r²SCAN predicts that FeNi2Ge (P4/mmm) (+2% biaxial strain in the (001) plane, other dimensions held) (remark: not the ground state) has a density of states within about 0.2 eV of the Fermi level of 0.658 states/eV per atom, a mean Fermi velocity of 3.879 10⁵ m/s, a spin polarisation near the Fermi level of -30.63 % and a largest spin moment on one atom of 2.897 μB.
r²SCAN gives TaNb2C3 (Immm) (+1% biaxial strain in the (001) plane) a density of states within about 0.2 eV of the Fermi level of 0.328 states/eV per atom, an energy relative to the unstrained cell of 4.516 meV/atom and a mean in-plane stress, positive in tension of 6.388 GPa.
LDA (VWN) predicts that Pb2ZrRuO6 (C2/m) has a density of states within about 0.2 eV of the Fermi level of 0.343 states/eV per atom, a spin polarisation near the Fermi level of -71.67 % and a largest spin moment on one atom of 1.195 μB.
PBEsol gives Zr2TiPtSi4 (Pm) (-1% biaxial strain in the (001) plane) (remark: doubtful: the average over energy may be far from the value at the Fermi level itself, and can even change the other way) a density of states within about 0.2 eV of the Fermi level of 0.474 states/eV per atom.
WC predicts that hcp elemental iron (remark: doubtful) has a density of states within about 0.2 eV of the Fermi level of 1.228 states/eV per atom and a mean Fermi velocity of 3.576 10⁵ m/s.
r2SCAN+rVV10 gives HfNbSi2 (Pmmm) a density of states within about 0.2 eV of the Fermi level of 0.497 states/eV per atom and a mean Fermi velocity of 5.754 10⁵ m/s.
LAK predicts that IrAl3 (R-3m) (-0.8% uniaxial strain along [1-100]) has a density of states within about 0.2 eV of the Fermi level of 0.355 states/eV per atom.
WC predicts that B2 LuAu (Pm-3m) has a density of states within about 0.2 eV of the Fermi level of 0.479 states/eV per atom, a mean Fermi velocity of 7.191 10⁵ m/s, a Drude plasma energy (mean over directions) of 5.870 eV and a resistivity times mean free path, ρλ (mean over directions) of 11.49 10⁻¹⁶ Ω m².
r²SCAN gives FeVO3 (R3c) (+1.5% biaxial strain in the (0001) plane) a density of states within about 0.2 eV of the Fermi level of 0.910 states/eV per atom, a spin polarisation near the Fermi level of 7.64 %, a largest spin moment on one atom of 3.885 μB, an energy relative to the unstrained cell of 4.791 meV/atom and a mean in-plane stress, positive in tension of 5.219 GPa.
PBEsol gives Li2CuIn (Fm-3m) a density of states within about 0.2 eV of the Fermi level of 0.305 states/eV per atom, a mean Fermi velocity of 10.51 10⁵ m/s, a shear modulus (Hill average) of 17.33 GPa, a Young's modulus (Hill average) of 46.22 GPa, an elastic constant C11 of 49.66 GPa and an elastic constant C12 of 44.61 GPa.
PBE+D3(BJ) gives AlBAs2 (P-3m1) a density of states within about 0.2 eV of the Fermi level of 0.338 states/eV per atom.
MS2 gives Cd2Si2P3I3 (Cm) (at 4 GPa) a density of states within about 0.2 eV of the Fermi level of 0.287 states/eV per atom.
PBE predicts that Mn (elemental manganese) (Im-3m) has a density of states within about 0.2 eV of the Fermi level of 2.169 states/eV per atom, a mean Fermi velocity of 3.131 10⁵ m/s, a shear modulus (Hill average) of 61.42 GPa, a Young's modulus (Hill average) of 171.7 GPa, an elastic constant C11 of 306.5 GPa and an elastic constant C12 of 266.3 GPa. Experimentally, Mn (I-43m) has a shear modulus of 76.4 GPa and a Young's modulus of 201.6 GPa (298 K).
r²SCAN gives B2 AlRu (Pm-3m) a density of states within about 0.2 eV of the Fermi level of 0.719 states/eV per atom and a mean Fermi velocity of 6.068 10⁵ m/s.
MS2 gives CuGaO2 (copper(I) gallium oxide) (P4mm) a density of states within about 0.2 eV of the Fermi level of 0.333 states/eV per atom and a mean Fermi velocity of 5.574 10⁵ m/s.
WC predicts that SrZn2Sb2 (P-3m1) (at 4 GPa) (remark: doubtful) has a density of states within about 0.2 eV of the Fermi level of 0.045 states/eV per atom.